First-principles data

Within r2SCAN meta-GGA, In3PAs2 [#25] is found to have a min. optical phonon freq. at Γ (imag. as negative) of 42.45 cm^-1, an average lattice thermal conductivity at 300 K of 29.51 W/(m·K) and an isotopically pure lattice thermal conductivity κ_pure at 300 K, averaged over x, y and z of 29.57 W/(m·K).